{"compound": "BiNbSe2", "space_group": "P63/mmc", "method": "r2SCAN", "ΔH_f [eV per atom]": -0.7}
{"compound": "rubidium dibromoiodide (RbIBr2)", "space_group": "R-3m", "method": "r2SCAN+rVV10", "calculated density [g/cm^3]": 4.27, "decomposition energy ΔE_d (compound minus competing phases) [meV atom⁻¹]": 35, "cohesive energy of the solid [eV per atom]": 2.37, "measured": "RbIBr2 (orthorhombic, Pnma): density = 3.84 g/cm³"}